DFT results

crystal, symmetry, case, functional, remark, result
GaPtV, "I4mm, #107", -, PBEsol, -, compression modulus 203 GPa
In5PAs2Sb2, "Imm2, #44", "(100)-oriented surface, 6.6 Å thin film", PBEsol, -, electron affinity 4.55 eV
Al8In, "I4/mmm, #139", "(100)-oriented surface, 8.8 Å thin film", MS1, -, density of states N(E) averaged over approximately EF ± 0.2 eV 0.362 states/eV per atom
ZrScPSe, "R3m, #160", "(11-20)-oriented surface, 5.5 Å thin film", HISS, doubtful: it includes the strain energy of another functional's geometry, γ_surf 1.35 J m⁻²
Mo2TaBC, "Pmc21, #26", -, rev-vdW-DF2, doubtful: it includes the strain energy of another functional's geometry, formation energy from the elements -0.13 eV/atom
Nb2ZnAl3, P63/mmc, "Li substituting for Zn, 1 in 6", r2SCAN, -, density of states N(E) averaged over approximately EF ± 0.4 eV 0.338 states/eV per atom
ThSi2-type YSi2, I41/amd, -, rev-vdW-DF2, -, density of states N(E) averaged over approximately EF ± 0.4 eV 0.407 states/eV per atom
TlCaI3, -, "Pb substitutional on Tl in a sheet, 1/6 substitution", LDA, -, net μ_spin per cell 1 μ_B; highest spin moment of any atom 0.779 μ_B
NbRh4Al5, P4/mmm, -, PBEsol, -, density of states N(E) averaged over approximately EF ± 0.2 eV 0.310 states/eV per atom; Voigt–Reuss–Hill shear modulus 103.3 GPa; VRH-averaged elastic modulus E 263.5 GPa; elastic constant C11 336.0 GPa; elastic constant C12 121.1 GPa; elastic constant C13 143.2 GPa
NiPtSr2O6, "R-3, #148", "(11-20)-oriented surface, 8.3 Å thin film", LDA, doubtful, work function Φ 5.63 eV
AlFe2, -, "(0001)-oriented slab, roughly 10 Å in thickness, a {111} face of the cubic parent, outermost iron substituted with chromium", HSE06, -, magnetic moment per atom 1.98 Bohr magnetons per atom
Zr2Y3N4, "P-3m1, #164", -, LDA, -, density of states N(E) averaged over approximately EF ± 0.4 eV 0.398 states/eV per atom